{"compound": "V2AlC/c-BN(110) interface", "method": "r2SCAN with HSE06 band edges", "remark": "this method failed its lab check", "electron barrier [eV]": 3.09, "hole barrier [eV]": 2.69}
{"compound": "Ti2Ga3/diamond(111) interface", "method": "r2SCAN with HSE06 band edges", "remark": "this method failed its lab check", "electron barrier [eV]": 3.95, "hole barrier [eV]": 1.35}